Compound	Symmetry	System	Theory	Remark	Result
AgCuAl2O4	No. 187	-	r2SCAN	-	atomic volume 10.5 Å³ per atom
AuCd-type MoPt	-	uniaxially strained by -1% along [001]	OFR2	-	electronic DOS in a window of about ±0.2 eV centered on the Fermi energy 0.726 states/eV per atom; mean carrier speed at the Fermi energy 3.733 10⁵ m/s; E(ε) − E(0) 2.207 meV per atom; σ_uniaxial (tensile > 0) -4.332 GPa
La5Ag	No. 123	-	PET-OMat-S (machine-learned potential)	-	C44 21.89 GPa; νH 0.260; longitudinal wave velocity of the polycrystalline aggregate 2.671 km/s; vt (polycrystal) 1.522 km/s; Debye temperature derived from elastic moduli 155.7 K
PdPtS4Cl4	No. 2	-	PBEsol+DMFT	-	theoretical Eg 0.00 eV
Al5N2P2As	No. 160	uniaxially strained by -2% along [1-100]	HSE06	-	theoretical Eg 0.00 eV
Al3As2Sb	P3m1	-	PET-OMat-S+D3(BJ) (machine-learned potential)	-	VRH shear modulus G 34.97 GPa; Hill Young's modulus EH 89.03 GPa; C11 117.2 GPa; C12 40.71 GPa; C13 35.47 GPa; C33 130.4 GPa
Hg3PbSe4	No. 215	-	r2SCAN+rVV10+SOC	-	atomic volume 31.1 Å³ per atom
Ca2SF2	No. 139	-	HSE06	-	highest Gamma-point phonon wavenumber of the calculated cell 417.7 cm⁻¹
TaCo2Ga	No. 225	under biaxial strain of -2.4% in the (001) plane	v2-sregTM	-	total magnetic moment per atom 0.50 μ_B/atom
Y2ScInN4	No. 65	uniaxially strained by -2% along [010]	optB88-vdW	-	E(ε) − E(0) 4.255 meV per atom; σ_uniaxial (tensile > 0) -5.035 GPa
Tl2HSBr	No. 11	-	r2SCAN	without LO-TO splitting	top zone-centre optical mode 2620 cm⁻¹
Ta2MoWC2	No. 156	-	MACE-MPA-0 (machine-learned potential)	-	C44 75.06 GPa; νH 0.327; longitudinal wave velocity of the polycrystalline aggregate 5.417 km/s; vt (polycrystal) 2.749 km/s; Debye temperature derived from elastic moduli 387.9 K
zinc silicon nitride	No. 122	at 10 GPa	HSE06	-	theoretical Eg 4.68 eV
ZnIn2SnAs4	No. 121	-	vdW-DF3-opt1	-	formation energy from the elements -0.20 eV/atom
K2Al2SeS3	No. 1	-	PBEsol	-	total (electronic + ionic) dielectric constant 7.8
MgCdS2	No. 122	-	r2SCAN	-	atomic volume 24.0 Å³ per atom
YCd2BiO6	No. 146	-	PBEsol	-	lowest optical phonon frequency at Γ (imaginary shown as negative) 89.39 cm⁻¹
Ag2ZnSiSSe3	No. 8	under biaxial strain of -1.6% in the (100) plane	HSE06	-	d_max from Se to its first coordination shell 2.659 Å; strain along the (100) plane normal 1.402 %
cubic dimagnesium germanide	-	-	HSE06	-	lowest optical phonon frequency at Γ (imaginary shown as negative) 217.7 cm⁻¹
MgCdPb2P4	No. 82	-	PET-MAD-S 1.6 (machine-learned potential)	-	formation energy from the elements -0.10 eV/atom
Rb4AuI3	No. 65	at 6 GPa	PBEsol	without LO-TO splitting	top zone-centre optical mode 154 cm⁻¹
InGa2NPAs	P1	-	HSE06	-	electronic DOS in a window of about ±0.4 eV centered on the Fermi energy 0.026 states/eV per atom; E_mix (ref. Ga3NPAs and In3NPAs, both Cm) 44.68 meV per atom
SrTeF6	No. 12	-	PBEsol	-	Debye temperature derived from elastic moduli 245.4 K
TiZrSnS6	No. 8	under biaxial strain of -1.6% in the (001) plane	rVV10	-	lowest optical phonon frequency at Γ (imaginary shown as negative) -42.04 cm⁻¹
K2CaSn2S4	No. 12	under biaxial strain of +3.6% in the (100) plane	r2SCAN0+SOC	-	theoretical Eg 2.31 eV
VWRhAg	No. 47	-	PBEsol	-	atomic volume 14.4 Å³ per atom
Zr2Ni2GeSi	P4mm	-	HSE06	doubtful: it includes the strain energy of another functional's geometry	formation energy from the elements -0.88 eV/atom
Pt7Ni2	P-31m	at 5 GPa	MEAM (force field)	-	lowest optical phonon frequency at Γ (imaginary shown as negative) 77.95 cm⁻¹
AlInAsBi	No. 25	using the AlInSbBi cell parameters	r2SCAN+SOC	-	theoretical Eg 0.00 eV
Ag2B2TeS2Se	C2	-	PBEsol	-	formation energy from the elements -0.11 eV/atom
Hg4Zn3Se2Te5	No. 160	under biaxial strain of +1.6% in the (11-20) plane	r2SCAN	-	a-axis lattice constant 4.459 Å; c 77.49 Å; mass density 6.804 g/cm^3; average nearest-neighbor distance 2.672 Å; d_min(Te–first shell) 2.660 Å; d_max from Te to its first coordination shell 2.855 Å
CuInAl3GaO8	No. 160	-	r2SCAN	-	a-axis lattice constant 5.803 Å; c 14.59 Å; mass density 5.351 g/cm^3; average nearest-neighbor distance 1.933 Å